cubic Al2Pt [Fm-3m], fluorite structure, uniaxial tension along [210], all other stress components relaxed
functional: r2SCAN meta-GGA
stiffness of the softest long-wavelength acoustic mode at a tensile strain of 7.5%: 5.5 GPa

ZrN [Fm-3m], under a constant hydrostatic pressure of 8 GPa, in shear on (110) along [1-10], other stresses relaxed, stress and strain counted from the hydrostatic state
functional: r2SCAN meta-GGA
remark: past the first instability in r2SCAN
minimum eigenvalue of the acoustic tensor at 14% shear strain: 59.8 GPa
minimum eigenvalue of the acoustic tensor at 17.5% shear strain: 22.8 GPa